Calculated properties

[PBEsol] Li4AlTaO6 (space group Amm2), -1.5% biaxial strain in the (100) plane: cell volume per atom = 10.3 Å3/atom
[GFN1-xTB (tight binding)] luzonite-type InGa3N4: compression modulus = 93 GPa
[LDA] Ga3InTeSe3 (space group P3m1, #156), +3% biaxial strain in the (0001) plane, other dimensions held (remark: doubtful: the gap is so narrow that the bands may be crossed or inverted): computed E_gap = 0.07 eV
[PBEsol] CrV4N5 (space group R-3m), at 8 GPa: unit-cell edge length a = 2.873 Å, unit-cell parameter c = 34.67 Å, theoretical density = 6.548 g cm⁻³, avg. NN distance rNN = 2.019 Å, mean Cr-site bond distance (CN = 6) = 2.004 Å